DFT results

Task: estimate the HSE06 result for Ni3Sn-type UPt3.
Answer: net magnetic moment μ 0.45 Bohr magnetons per atom

Task: estimate the r2SCAN result for BaOsF6 in R-3.
Answer: volume per atom 14.3 Å3/atom

Task: estimate the PET-OMat-S (machine-learned potential) result for FeIrPt6 in I4/mmm.
Answer: bulk elastic modulus 169 GPa

Task: estimate the r2SCAN result for Co substituting for In in In2Si2O7 in C2/m (1 in 6).
Answer: net μ_spin per cell 4 μB and maximum spin magnetic moment on a single atom 3.097 μB

Q: What does PBEsol give for a Co dopant on a Mn site in φ-Mn3Al10 (sublattice concentration 1/6)?
A: The density of states N(E) averaged over approximately E_F ± 0.4 eV is 0.504 states/eV per atom, the degree of spin polarisation around E_F is 1.64 %, the net μ_spin per cell is 4.38 μB and the maximum spin magnetic moment on a single atom is 1.109 μB.

Q: What does r2SCAN+SOC give for the ordered W0.5Mo0.5(100) surface in P4/nmm (slab thickness = 4.4 Å)?
A: The surface energy per unit area is 3.13 J m⁻².

Q: What does HSE06 give for the anti-B-sesquioxide-type magnesium nitride(100) surface in C2/m (slab thickness = 15.3 Å)?
A: The calculated E_gap is 1.60 eV.
As measured, bulk Mg3N2 (anti-bixbyite, Ia-3) has a band gap of 2.8 eV.

Q: What does r2SCAN give for the (010) surface of AgGa2Al3 in C2/m (4.3 Å film)?
A: The vacuum work function is 4.44 eV.

Q: What does HSE06 give for a neutral Y-on-Tl antisite (site 1 of 2) in AcYTl2Se4 in P2/m (32-atom cell) (remark: doubtful: the moment doesn't fit the electron count, so bands are partly filled on this k-mesh)?
A: The calculated width of the largest electronic gap close to E_F is 1.699 eV, the calculated HOMO-LUMO gap is 0.000 eV, the net μ_spin per cell is 1 μB and the maximum spin magnetic moment on a single atom is 0.084 μB.

Task: estimate the HSEsol result for ZrTi2Nb2N5 in I4mm.
Answer: density of states N(E) averaged over approximately E_F ± 0.2 eV 0.329 states/eV per atom

Q: What does LDA give for a neutral missing Mg atom in MgIn2GeO6 in R3 (40-site supercell)?
A: The net μ_spin per cell is 2 μB and the maximum spin magnetic moment on a single atom is 0.252 μB.

Task: estimate the MS0 result for ordered Hf0.75Ti0.25Se2 in P1 (remark: doubtful: it includes the strain energy of another functional's geometry).
Answer: ΔE_f -1.13 eV/atom

Q: What does r2SCAN+rVV10 give for Mn substituting for Sn in Ca2SnO4 in Pbam (1 in 8)?
A: The net μ_spin per cell is 3 μB and the maximum spin magnetic moment on a single atom is 2.724 μB.

Q: What does SevenNet-l3i5 (machine-learned potential) give for a neutral missing O atom (next to 1 In and 2 Ta) in indium tantalate (InTaO4) in Cmmm (24-atom supercell, elemental reference states)?
A: The ΔE_f is 4.68 eV.

Task: estimate the PBEsol result for a (11-20) film of Ca2N (about 7 Å thick, with Ba for the outermost Ca).
Answer: density of states N(E) averaged over approximately E_F ± 0.2 eV 0.448 states/eV per atom

Task: estimate the r2SCAN result for InAl5P2As4 in Pm.
Answer: cell length a 6.954 angstrom, length of lattice vector b 4.011 angstrom and lattice constant c 9.851 angstrom